Calculated properties

Compound	Symmetry	Functional	Total-energy difference E − E_P-31m [meV/atom]
rhombohedral Ag1 Cu8	R-3, rhombohedral	GFN1-xTB (tight binding)	2.17